With GGA-PBEsol, we obtain for Mo_{Al} in A15 V₃Al (25% Mo-doped) a lattice constant a of 4.754 Å, an average bond length at the dopant site (12 nearest neighbors) of 2.667 Å and a volumetric strain based on volume per atom of 0.148 %.
With r2SCAN meta-GGA, we obtain for Rh₂Pd₇ (101̄0) (P3̄1m, #162) (16.3 Å thick film) a DOS within ~0.2 eV of EF of 1.923 states/eV per atom.